Formula & Space group & Case & Functional & Migration energy for vacancy-mediated Cd diffusion along the most favorable pathway [eV] \\
\hline
Mg$_2$CdO$_3$ & P$\bar{3}$m1, #164 & ion: Cd, by: vacancy, directions: 1 & r2SCAN (on a learned potential's structures, which DFT didn't relax again where its forces were small, with any size correction from that potential's own relaxations) & 0.97 \\